reaction Cu(P(CH3)3)(acac)* → Cu(acac)* + P(CH3)3* on Al-terminated θ-CuAl2(001), acac: acetylacetonate
functional: rev-vdW-DF2
remark: this method puts whole depositions too far uphill; a bond is so stretched that an adsorbate may be little more than its pieces; the surface itself rearranges
reaction energy with each species adsorbed separately: 0.07 eV

dried a-SiO2 with strained, exposed Si atoms and 1.4 free OH groups per nm², C atom (in C2H5S; bonded to 3 H and C) of reacted EtSH (split into C2H5S (on Si) and H (on O)), coverage 0.69 per nm²
functional: r2SCAN ΔSCF on r2SCAN+rVV10 geometries
remark: not checked against measurements; one small patch, and a learned potential made the glass; the surface is metastable, as it has a lower form; other products may be lower
C 1s core-level shift vs. C bonded to 3 H and C in gaseous EtSH: -0.91 eV
initial-state part of the C 1s shift (relative to C bonded to 3 H and C in gaseous EtSH): 0.01 eV
final-state (screening) part of the C 1s shift (relative to C bonded to 3 H and C in gaseous EtSH): -0.92 eV

the gas-phase insertion SiH(N(CH3)2)3 + SiH2 → CH3N(CH3)Si(N(CH3)2)(SiH3)N(CH3)CH3
functional: transition-state theory with Eckart tunneling on PW6B95-D3(BJ)//ωB97X-D3(BJ)
remark: the same calculation in ωB97M-V missed its lab check on rates; in ωB97M-V at 300 °C it's limited by collisions, so only an upper bound; overstated, as the saddle lies below the reactants; may be far slower at low pressure
log10 k at 100 °C (high-pressure limit, k in cm³ molecule⁻¹ s⁻¹): -9.4
log10 k at 200 °C (high-pressure limit, k in cm³ molecule⁻¹ s⁻¹): -9.3
log10 k at 300 °C (high-pressure limit, k in cm³ molecule⁻¹ s⁻¹): -9.3
log10 k at 400 °C (high-pressure limit, k in cm³ molecule⁻¹ s⁻¹): -9.2

dissociative electron capture by gaseous HfH3(SH) to form the HfH3⁻ anion and neutral SH
functional: B2GP-PLYP-D3(BJ)//ωB97X-D3(BJ)
remark: not checked against measurements; a ground state's spin is unsure
minimum energy thermochemically required for the reaction at 0 K: 3.88 eV

charge-compensated Ca-doped tetragonal HfO2 (P42/nmc) with Ca on 3.12% of cation sites and vacancies on 1.56% of O sites, clamped to the polar phase's (111) plane at +1% biaxial strain, in its own lowest orientation, one quasi-random Hf31CaO63 cell
functional: r2SCAN+rVV10
remark: this method missed its lab check; the tetragonal cell is distorted, and is tetragonal only on average
energy referenced to the polar Pca21 film: 45.4 meV per formula unit

reaction Ni(CH2CHCH2)(Cp)* → Ni(cyclo[CCHCHCHCH])(CH2CHCH2)* + H* on Al/Ni-terminated NiAl(110) precovered with 0.6 Ni(Cp) per nm², 1.64 nm² cell
functional: optB88-vdW//rev-vdW-DF2
remark: this method puts whole depositions too far uphill
reaction energy with each species adsorbed separately: -0.55 eV

amorphous In-Ga-Zn oxide (In:Ga:Zn = 4:2:3), Zn atom (neighbours O at 1.87, 1.89 and 2.09 Å; nearest metal Ga at 2.97 Å; 2.06 Å from the defect) at an O vacancy (charge +1; the missing O was bonded to 1 In, 1 Ga and 2 Zn; nearest metals Ga at 1.7 Å, Zn at 2.1 Å, Zn at 2.2 Å, In at 2.4 Å and Zn at 3.5 Å)
functional: LAK on r2SCAN geometries
remark: a learned potential made the glass; this form is never the stable one in HSE06
integrated s spin density within the atom's PAW sphere: 0.002 electrons
atomic p spin population (PAW sphere): 0.015 electrons
nd↑ − nd↓ in the atom's PAW sphere: 0.021 electrons

gaseous NbF5(CO), name: carbonylpentafluoroniobium
functional: ωB97M-V without VV10//ωB97X-D3(BJ)
permanent dipole moment: 1.69 D

reaction Ti(N(CH3)2)4* → Ti(N(CH3)2)3* + N(CH3)2* on Si-terminated C54-TiSi2(111) precovered with 8.8 Si per nm², 1.82 nm² cell
functional: optB88-vdW//rev-vdW-DF2
remark: the same calculation in rev-vdW-DF2 missed its lab check on clean surfaces' barriers; the barrier may be far too high, as the path may not begin at the reactant's lowest pose; the search may have missed a lower arrangement of the layer; DFT didn't follow the whole path
activation barrier relative to the adsorbed reactant: 0.77 eV
transition-state energy referenced to the vapor-phase reactant: -1.03 eV

amorphous InGaZnO4 surface with an OH density of 6.9 nm⁻², reaction O-H* + Si(OEt)4 → O-Si(OEt)3* + EtOH (first ligand exchange), 1.16 nm² cell
functional: r2SCAN+rVV10
remark: a more strongly bound state lies off this path; one patch of a glass that a learned potential made
change in activation energy on including ZPE, with the adsorbed state as the initial state: -0.08 eV
zero-point vibrational energy (ZPVE) correction to the adsorption energy of the reactant before it reacts: 0.00 eV

silicon (Si), Cd(i) defect, net spin 0 μB at charge +2 and 1 μB at charge +1
functional: DD-r2SCAN
remark: one charge is never the lowest (negative U)
configuration-coordinate difference ΔQ between the q = +2 and q = +1 equilibrium geometries: 0.29 amu^½ Å
largest atomic displacement between the +2 and +1 charge states: 0.01 Å

SiGe (F-43m) with Bi on 3.7% of the Ge sites (8.7×10²⁰ cm⁻³), ordered alloy, periodic array of neutral dopants, at the undoped r2SCAN lattice, no spin-orbit coupling
functional: r²SCAN
remark: the same calculation in HSE06 missed its lab check
calculated doped-minus-undoped band gap difference using the host-like band edges: -0.053 eV

HfO2(-111) (monoclinic, clean surface), ordered monolayer of the sulfonic acid C4H10O3S (R-SO3H → RSO3* + H*, R = butyl, H* on a surface anion), 2.29 molecules per nm², 1 per cell
functional: optB88-vdW on rev-vdW-DF2 geometries
remark: this kind of calculation missed its lab check; such changes were mostly too negative
change in work function after coating, taken as the vacuum-level step with band bending neglected: -1.34 eV

a 4-layer stack of MoSe2 in AbA BcB AbA BaB stacking, sites lettered from the bottom, anions in capitals
functional: rev-vdW-DF2 with spin-orbit coupling
remark: not checked against measurements
average electrostatic potential at the atoms of layer 2 relative to those of layer 1 (layers numbered from the bottom): -40.9 mV
average electrostatic potential at the atoms of layer 3 relative to those of layer 2 (layers numbered from the bottom): 50.3 mV
average electrostatic potential at the atoms of layer 4 relative to those of layer 3 (layers numbered from the bottom): -9.0 mV

•Si≡Si3 defect near the SiO2/Si(001) interface, 0.7 Å into the Si from interface 2, total charge 0, reaction: Si• + H2 → Si-H + H
functional: r²SCAN
remark: one path at one site in one model; the released atom ends up bonded, not free; an end point may not be fully relaxed; more than one step, with one saddle converged; only H's modes are counted; the same calculation in HSE06 missed its lab check
ZPE(TS) − ZPE(initial state), H isotope: -0.122 eV
change in forward barrier height due to zero-point energy, deuterated: -0.086 eV
ΔZPE‡_rev (H): -0.206 eV
zero-point contribution to the barrier of the back reaction with deuterium: -0.146 eV
zero-point vibrational energy (ZPVE) correction to the energy of reaction, with H: 0.084 eV
reaction ZPE change, products minus reactants, with D: 0.059 eV

H transfer from N2H4* to hfac* to form Hhfac* and NH2NH* on the Cu(111) surface, Hhfac: hexafluoroacetylacetone (enol), hfac: hexafluoroacetylacetonate
functional: rev-vdW-DF2
remark: this method missed its lab check; a lower minimum lies just before the saddle
activation barrier from reactants adsorbed at infinite separation: 0.37 eV